When AuSbSSe (No. 160) (at a pressure of 4 GPa) is calculated with PBE+D3 (remark: doubtful: the gap is so narrow that the bands may be inverted), the electron effective mass m* is 0.22 m₀.
We ran DFT (PBE) on a freestanding sheet of BaSb<sub>2</sub>Te<sub>4</sub> and found that its electron effective mass m* is 0.11 m₀.